First-principles data

crystal  symmetry  method  remark  formation energy [eV per atom]
cubic Cs2PoAt6  Fm-3m, No. 225  optB88-vdW  doubtful: it includes the strain energy of another functional's geometry  -1.0
SrMgZn2Si2  P-3m1  hybrid DFT (HSE06)  doubtful: it includes the strain energy of another functional's geometry  -0.2
monoclinic Mn2CoIrNi5  Cm, No. 8  DFT (LDA)  doubtful: it includes the strain energy of another functional's geometry  0.1
trigonal Hf9TaNb2O3  P-3m1, No. 164  SevenNet-l3i5 (machine-learned potential)  -  -0.8
monoclinic TiMo2S3Se3  Cm, No. 8  r2SCAN+rVV10  doubtful: it includes the strain energy of another functional's geometry  -1.0
monoclinic Hf6Ta4AlGaC4  Cm, No. 8  MACE-MPA-0 (machine-learned potential)  -  -0.5
monoclinic HfPtS3Se  Pm, No. 6  r2SCAN+D3(BJ)  -  -1.1
monoclinic ScBi2SbSe6  Cm, No. 8  r2SCAN-L  doubtful: it includes the strain energy of another functional's geometry  -0.7
hexagonal Mg2PtSn  P6_3/mmc, No. 194  OFR2  doubtful: it includes the strain energy of another functional's geometry  -0.6
rhombohedral HfZn3Ga3  R-3m, No. 166  r2SCAN+SOC  doubtful: it includes the strain energy of another functional's geometry  -0.2
Sr6TiMnSn2O14  Amm2  DFT (r2SCAN)  -  -2.8
monoclinic OsSbS  P2_1/c, No. 14  DFT (PBEsol)  doubtful: two programs disagree under PBEsol  -0.3